{"compound": "crystalline NbTi/a-ZrO₂, with 2 O/nm² at the interface", "method": "r2SCAN with HSE06 band edges", "remark": "a learned potential made the glass; doubtful", "hole barrier [eV]": 4.234}
{"compound": "a-Mg₀.₇Be₀.₃O/4H-SiC heterojunction", "method": "r²SCAN", "remark": "a learned potential made the glass", "insulator density [g/cm³]": 2.767, "insulator's optical permittivity": 2.797}
{"compound": "MoTe₂ monolayer on a Td-WTe₂ electrode", "method": "r2SCAN+rVV10 with HSE06 band edges", "remark": "this method failed a lab check: a barrier's change between two contacts, against spectra", "electron barrier [eV]": 1.009, "hole barrier [eV]": 0.367}
{"compound": "a-Dy₂Hf₂O₇/GaN heterojunction", "method": "r2SCAN with hybrid band edges", "remark": "a learned potential made the glass; this method failed a lab check: barrier for electrons; 4f levels left out", "electron barrier [eV]": 1.785}
{"compound": "c-BN (001) contacted by HfRh₃", "method": "r2SCAN with HSE06 band edges", "remark": "this method failed its lab check", "electron barrier [eV]": 3.27, "hole barrier [eV]": 2.51}
{"compound": "a-Ti₀.₉Y₀.₁O₁.₉₅/SiGe₃ heterojunction", "method": "dielectric-dependent PBE0", "remark": "a learned potential made the glass; this method failed its lab check", "calculated insulator gap [eV]": 4.659}
{"compound": "Pca2₁ HfO₂ (110) on a Fmmm Cs₂P₃ (100) substrate", "method": "r2SCAN+rVV10", "work of separation [J/m²]": 0.72, "shortest distance across [Å]": 2.75, "interface dipole [eV]": 1.02}
{"compound": "Fe(110) on Y2O3(110) (bixbyite structure)", "method": "r2SCAN+rVV10", "spacing [Å]": 2.05}
{"compound": "AlGaAs (Al content 81.25%)/AlPSb (Sb content 12.5%), pseudomorphic on AlAs(001)", "method": "HSE06 with spin–orbit coupling", "electron barrier from the first layer into the second [eV]": -0.458, "hole barrier from the first layer into the second [eV]": 0.058, "calculated first layer's gap [eV]": 1.980, "calculated second layer's gap [eV]": 1.581}
{"compound": "Hf in place of Ga at the interface of Au(001) on β-Ga2O3(100)", "system": "2.83×10¹⁴ per cm²", "method": "HSE06", "remark": "a lone dopant may differ; an idealized interface; the same calculation in r2SCAN failed its lab check on Si and Ge", "electron barrier [eV]": 0.15, "hole barrier [eV]": 4.03}
{"compound": "ZnO (0001) contacted by YIn", "method": "r²SCAN", "interface energy [J/m²]": -4.86}
{"compound": "Cmcm HfSi₂ (010) contact to Fm3̄m BaSe (100)", "method": "r2SCAN+rVV10 with HSE06 band edges", "remark": "this method failed a lab check: a barrier's change between two metals on one substrate", "electron barrier [eV]": 0.26, "hole barrier [eV]": 2.41}
{"compound": "Pb (001)/NiSi (111) interface", "method": "r2SCAN+rVV10", "work of separation [J/m²]": 1.46, "work of adhesion (at most twice the metal's surface energy) [J/m²]": 0.93, "contact angle [degrees]": 0, "spacing [Å]": 1.88}
{"compound": "AlGaN (Al content 75%)/InAlN (In content 12.5%), pseudomorphic on AlN(101̄0)", "method": "HSE06 with spin–orbit coupling", "remark": "this method failed a lab check: barrier for holes", "hole barrier from the first layer into the second [eV]": 0.006}
{"compound": "O-terminated diamond (111) contacted by ScAl₃", "method": "r2SCAN with HSE06 band edges", "remark": "this method failed its lab check", "electron barrier [eV]": 3.68, "hole barrier [eV]": 1.61}
{"compound": "TaPd3 on GaP(001)", "method": "r²SCAN", "interface energy [J/m²]": 0.51}
{"compound": "β-(In0.125Ga0.875)2O3/β-(Al0.125Ga0.875)2O3, pseudomorphic on β-(Al0.125Ga0.875)2O3(2̄01)", "method": "a dielectric-dependent hybrid with spin–orbit coupling", "electron barrier from the first layer into the second [eV]": 0.245, "calculated first layer's gap [eV]": 4.901, "calculated second layer's gap [eV]": 5.306}
{"compound": "GaAs/ZnMgSe (Zn content 62.5%), pseudomorphic on GaAs(110)", "method": "HSE06 with spin–orbit coupling", "remark": "this method failed a lab check: barrier for electrons", "electron barrier from the first layer into the second [eV]": 0.155}
{"compound": "a-Be₀.₉Ta₀.₁O₁.₁₅/4H-SiC heterojunction", "method": "r2SCAN with hybrid band edges", "remark": "a learned potential made the glass; this method failed a lab check: barrier for electrons", "electron barrier [eV]": 1.791}
{"compound": "P4/mmm MnPd (110) on a Pnma CuSbS₂ (001) substrate", "method": "r2SCAN+rVV10", "remark": "this method failed a lab check: work of separation", "work of separation [J/m²]": 1.40}
{"compound": "P4₂/nmc HfO₂ (001) (distorted by relaxation) on a Fm3̄m HfN (100) substrate", "method": "r2SCAN+rVV10", "remark": "an idealized interface; this method failed its lab check", "inverse interface capacitance with frozen ions [m²/F]": -1.3, "added equivalent oxide thickness with frozen ions [Å]": -0.4}
{"compound": "InGaSb (In content 12.5%)/GaSb, pseudomorphic on GaSb(001)", "method": "HSE06 with spin–orbit coupling", "electron barrier from the first layer into the second [eV]": 0.085, "hole barrier from the first layer into the second [eV]": 0.052, "calculated first layer's gap [eV]": 0.453, "calculated second layer's gap [eV]": 0.589}
{"compound": "Fd3̄m La₂Zr₂O₇ (110) on an Im3̄m W (110) substrate", "method": "r2SCAN+rVV10", "remark": "an idealized interface; this method failed its lab check", "inverse interface capacitance with frozen ions [m²/F]": 4.3, "added equivalent oxide thickness with frozen ions [Å]": 1.5}
{"compound": "Pm3̄m LuPd (110) on a R3̄ Pd₂₀Te₇ (112̄0) substrate", "method": "r2SCAN+rVV10", "work of separation [J/m²]": 2.91, "shortest distance across [Å]": 2.63, "contact potential [eV]": -1.34}